First-principles data

At the DFT-HSE06 level, Rb₂Li₁₀Ca₇B₄₈F₁₂ (space group P4/mmm) shows a calculated bandgap energy of 0.40 eV.
According to DFT-r2SCAN, Co₂IrSn (space group I4/mmm) has a calculated bandgap energy of 0.00 eV.
According to r2SCAN+U, CuMgV₂O₆ (space group P2₁/c) has a calculated bandgap energy of 0.87 eV.
According to DFT-HSE06, iridium pernitride (space group Pa3̄) has a calculated bandgap energy of 0.00 eV.